DFT results

HSE06 gives a three-N-backbonded Ga dangling bond plus SH near the interface between SiO$_2$ and the polar faces of GaN (0.7 Å deep in GaN, interface 1, Ga-face (0001) GaN/SiO$_2$) (remark: one site in one model; shallow levels aren't counted; a lower structure may be missing; the passivant also bonds to other atoms; a nearby site is lower; a lower state of another sort isn't counted; its depth differs with its charge) a most stable defect charge state with the Fermi energy at the valence-band maximum of GaN of 2 e and a q(E$_F$ = E$_{CBM}$), GaN of 0.00 e.